monoclinic Sr₂Mo₂CP₂ (space group C2/m), (100)-plane biaxial strain: -1% by r2SCAN → volume 19.9 Å³/atom
orthorhombic IrPtCuAl₃ (space group Cmmm) by PET-OMat-S (machine-learned potential) → shear modulus (Hill average) 38.77 GPa, Young's modulus (Hill average) 108.0 GPa, Poisson's ratio (Hill average) 0.392, longitudinal speed of sound in a polycrystal 4.559 km/s, transverse speed of sound in a polycrystal 1.920 km/s, elastic Debye temperature 268.2 K